- AlB2-type NbB2, +1% uniaxial strain along [0001]: PBEsol a-axis lattice constant 3.087 Å, lattice constant c 3.324 Å, density 6.933 g/cm3, average nearest-neighbor distance ⟨dNN⟩ 2.000 Å, minimum distance from Nb to its nearest neighbors 2.437 Å, longest center-to-vertex distance in the Nb coordination polyhedron 2.437 Å [experiment: unstrained NbB2 (C32, P6/mmm): a = 3.1, c = 3.31 Å; unstrained NbB2 (hexagonal, P6/mmm): density 6.97 g/cm³]
- Fe2PtNi5 (space group #123), -0.5% uniaxial strain along [001]: PBEsol a-axis lattice constant 3.580 Å, lattice constant c 7.035 Å, density 11.06 g/cm3, average nearest-neighbor distance ⟨dNN⟩ 2.476 Å, minimum distance from Ni to its nearest neighbors 2.457 Å, longest center-to-vertex distance in the Ni coordination polyhedron 2.563 Å
- Pt2PdNiSi4 (space group #6): PBE a-axis lattice constant 5.491 Å, b-axis lattice constant 3.544 Å, lattice constant c 5.974 Å, density 9.536 g/cm3, average nearest-neighbor distance ⟨dNN⟩ 2.393 Å, lattice angle β of the conventional cell 90.10 degrees
- Mg2C (space group #225): r2SCAN a-axis lattice constant 5.415 Å, density 2.536 g/cm3, average nearest-neighbor distance ⟨dNN⟩ 2.345 Å [experiment: density 2.503 g/cm³ (cubic)]
- NbMoAl10 (space group #148), -3% uniaxial strain along [0001]: PBEsol a-axis lattice constant 5.003 Å, lattice constant c 25.53 Å, density 4.128 g/cm3, average nearest-neighbor distance ⟨dNN⟩ 2.671 Å, minimum distance from Al to its nearest neighbors 2.662 Å, longest center-to-vertex distance in the Al coordination polyhedron 3.002 Å
- TiV2NbO8 (space group #65), -1% uniaxial strain along [100]: PBE a-axis lattice constant 6.513 Å, b-axis lattice constant 6.611 Å, lattice constant c 5.955 Å, density 4.801 g/cm3, average nearest-neighbor distance ⟨dNN⟩ 1.959 Å, minimum distance from O to its nearest neighbors 1.924 Å
- InGaAsSb (space group #25): PBEsol a-axis lattice constant 4.290 Å, b-axis lattice constant 4.324 Å, lattice constant c 6.115 Å, density 5.580 g/cm3, average nearest-neighbor distance ⟨dNN⟩ 2.583 Å, minimum distance from As to its nearest neighbors 2.529 Å
- SrCaTa2O6 (space group Imm2), -1.2% biaxial strain in the (001) plane: r2SCAN a-axis lattice constant 5.586 Å, b-axis lattice constant 7.853 Å, lattice constant c 5.743 Å, density 7.718 g/cm3, average nearest-neighbor distance ⟨dNN⟩ 2.111 Å, minimum distance from Sr to its nearest neighbors 2.517 Å